First-principles data

Q: What does PET-OMAD-S (machine-learned potential) give for a neutral zinc vacancy (VZn) (site 3 of 4) in Be2Zn4SeTe5 [Cm] (36-atom cell, from the pure elements)?
A: The formation energy is 1.8 eV.

Task: estimate the GGA-PBEsol result for Sc2FeC2 [C2/m] (remark: without LO-TO splitting).
Answer: highest-frequency Γ mode without LO–TO splitting 753 1/cm

Q: What does r²SCAN give for Ge substituting for Ga (site 2 of 5) in Ga5AlAsSb5 [P3m1] (1 in 15)?
A: The length of lattice vector a is 4.295 Å, the unit cell dimension c is 21.12 Å, the mean dopant–neighbour distance over the 4 closest atoms is 2.688 Å and the relative variation of the volume per atom is 0.521 %.

Task: estimate the vdW-DF-C09 result for an iridium-for-rhodium substitution (IrRh) in RhTe6I3 [R-3c] (1 in 4) (remark: doubtful: it includes the strain energy of another functional's geometry).
Answer: substitution energy 0.6 eV

Task: estimate the GGA-PBEsol result for a beryllium-for-magnesium substitution (BeMg) in Mg2Cd3HgTe6 [P-4m2] (1 in 8).
Answer: calculated largest energy gap near the Fermi level 0.761 eV and calculated E_LUMO − E_HOMO 0.761 eV

Task: estimate the PET-OMAD-S (machine-learned potential) result for RhAl3(11-20) [P6_3/mmc] (10.6 Å film).
Answer: E_surf 1.3 J/m^2

Q: What does HSE give for the (110) surface of CaPtH4 [Immm] (12.0 Å film)?
A: The ionisation energy is 6.0 eV.

Q: What does GGA-PBEsol give for NbFeP(010) [Pnma] (3.6 Å film)?
A: The average DOS within approximately ±0.2 eV of the Fermi level is 0.994 states/eV per atom, the spin polarisation in the vicinity of the Fermi level is -29.24 % and the highest spin magnetic moment among all atomic sites is 0.895 μ_B.

Task: estimate the PET-OMAD-S (machine-learned potential) result for Ag7Cu3 [P4mm] (remark: without LO-TO splitting).
Answer: highest-frequency Γ mode without LO–TO splitting 220 1/cm

Task: estimate the GGA-PBEsol result for Bi substituting for S (site 4 of 4) in Cd4HgS4Se [P1] (1 in 12) (remark: doubtful).
Answer: total spin moment m_s of the cell 0.178 μ_B and highest spin magnetic moment among all atomic sites 0.035 μ_B

Q: What does r²SCAN give for a silicon-for-antimony substitution (SiSb) in Ti3Sb [I4/mmm] (1 in 9)?
A: The length of lattice vector a is 4.043 Å, the unit cell dimension c is 8.629 Å, the mean dopant–neighbour distance over the 12 closest atoms is 2.825 Å and the relative variation of the volume per atom is -1.278 %.

Q: What does r2SCAN+rVV10 give for a neutral palladium vacancy (VPd) (site 1 of 5) in Y3Pd12Ag [P4/mmm] (32-atom cell)?
A: The average DOS within approximately ±0.4 eV of the Fermi level is 0.629 states/eV per atom.

Q: What does r²SCAN give for a neutral silicon vacancy (VSi) (site 1 of 2) in LuSi2NbO8 [I-4] (60-atom cell)?
A: The calculated E_LUMO − E_HOMO is 1.125 eV.

Q: What does r²SCAN give for S substituting for N (next to 1 Al, 3 Sc and 2 Y) in YSc4AlN6 [Cm] (1 in 12)?
A: The substitution energy is 1.5 eV.

Task: estimate the HISS result for ordered In0.5Ga0.5F3(11-20) [R-3] (12.9 Å film).
Answer: calculated smallest direct gap 6.733 eV

Task: estimate the HSE result for a (001) surface slab of MnBiSe2Br (about 13 Å thick, with In for the outermost Bi).
Answer: average DOS within approximately ±0.2 eV of the Fermi level 0.132 states/eV per atom, spin polarisation in the vicinity of the Fermi level 96.54 % and highest spin magnetic moment among all atomic sites 4.424 μ_B

Task: estimate the HSE result for a neutral carbon vacancy (VC) (site 4 of 6) in TiSi4TaC6 [P3m1] (48-atom cell).
Answer: average DOS within approximately ±0.4 eV of the Fermi level 0.169 states/eV per atom

Task: estimate the r²SCAN result for a zinc-for-silver substitution (ZnAg) (6-fold site) in AgTeO3 [P2_1/m] (1 in 8).
Answer: length of lattice vector a 5.518 Å, unit-cell parameter b 7.489 Å, unit cell dimension c 6.842 Å, mean dopant–neighbour distance over the 6 closest atoms 2.380 Å and relative variation of the volume per atom -0.335 %

Q: What does MN15-L give for P substituting for Se (6-fold site) in Ca2Al2Se5 [P-3m1] (1 in 20) (remark: doubtful: the moment doesn't fit the electron count, so bands are partly filled on this k-mesh)?
A: The total spin moment m_s of the cell is 0.778 μ_B and the highest spin magnetic moment among all atomic sites is 0.380 μ_B.

Q: What does SevenNet-l3i5 (machine-learned potential) give for GdScSi [I4/mmm]?
A: The enthalpy of formation is -0.7 eV per atom.

Task: estimate the r²SCAN result for a gold-for-aluminum substitution (AuAl) in MnAl12 [Im-3] (4.17% Au).
Answer: length of lattice vector a 7.421 Å, mean dopant–neighbour distance over the 11 closest atoms 2.779 Å and relative variation of the volume per atom 0.310 %

Task: estimate the r²SCAN result for MoPt3Pd3(0001) [P6_3/m] (9.0 Å film).
Answer: E_vac − E_F 5.2 eV

Task: estimate the MACE-MPA-0 (machine-learned potential) result for a nickel-for-palladium substitution (NiPd) in SrMgPdAg [R3m] (1 in 8).
Answer: substitution energy 1.3 eV

Q: What does r²SCAN give for BaSrCuGe(11-20) [R3m] (6.5 Å film)?
A: The E_surf is 0.6 J/m^2.